Calculated properties

HSE06 on r2SCAN geometries run on amorphous Ga2O3, O atom (bonded to 3 Ga; 3.09 Å from the defect) at an O vacancy with one H 2.5 Å away (charge -1; as H on metal; the missing O was bonded to 3 Ga; the metals nearest to the vacant site are Ga at 1.1 Å, Ga at 1.6 Å, Ga at 2.5 Å, Ga at 3.1 Å and Ga at 3.4 Å) (remark: such values missed their lab check; a learned potential made the glass; metals trap two of the electrons) finished: quadrupole coupling C_Q of ¹⁷O = 5.90 MHz